First-principles data

Compound, Space group, System, Method, Remark, Result
rhombohedral Fe₂CoNi, #160, "(112̄0) surface plane, 3.7-Å-thick slab", HISS, -, net spin moment 2.3 μB per atom
hexagonal Ti₆RuAlC₄, #187, "neutral Ti-site vacancy (site 3 of 3), relative to the pure elements, supercell of 48 atoms", HSE06, doubtful: it includes the strain energy of another functional's geometry, energy of formation 8.2 eV